DFT results

ordered Hf$_{0.75}$Zr$_{0.25}$O$_2$ (I$\bar{4}$2m, no. 121), neutral point defect $\mathrm{H_{i}}$, pure-element reservoirs, 24-atom supercell
functional: MACE-MPA-0 (machine-learned potential)
formation energy: 0.7 eV

ordered Zr$_{0.5}$Ti$_{0.5}$Si$_2$ (Amm2, no. 38), neutral point defect $\mathrm{Vac_{Si}}$ (site 4 of 4), pure-element reservoirs, 30-atom supercell
functional: MACE-MPA-0 (machine-learned potential)
formation energy: 1.9 eV

Co$_3$NiSi$_4$ (R3, no. 146), neutral point defect $\mathrm{Vac_{Si}}$ (next to 6 Co, 1 Ni and 6 Si), pure-element reservoirs, 32-atom supercell
functional: PBEsol
formation energy: 1.7 eV

NiGa2S4 (C2/m), neutral S vacancy (4-fold site), 28-atom cell, from the pure elements
functional: MACE-MPA-0 (machine-learned potential)
remark: doubtful: it includes the strain energy of another functional's geometry
formation energy: 0.9 eV

ordered Ga$_{0.5}$Al$_{0.5}$P (R3m, no. 160), neutral point defect $\mathrm{Vac_{Al}}$, pure-element reservoirs, 28-atom supercell
functional: r2SCAN
formation energy: 3.4 eV

Ge$_3$N$_4$ (germanium(IV) nitride) (I$\bar{4}$3d, no. 220), neutral point defect $\mathrm{Ge_{i}}$, 28-atom simulation cell, N-rich chemical potentials
functional: MACE-MPA-0 (machine-learned potential)
formation energy: 7.0 eV

TeSe (C2, no. 5), neutral point defect $\mathrm{H_{i}}$, 36-atom simulation cell, Se-rich chemical potentials
functional: PBE+D3
remark: doubtful: it includes the strain energy of another functional's geometry
formation energy: 0.7 eV

Ti3AlN4 (P3m1), neutral Li interstitial, 32-atom cell, from the pure elements
functional: r2SCAN
formation energy: 1.3 eV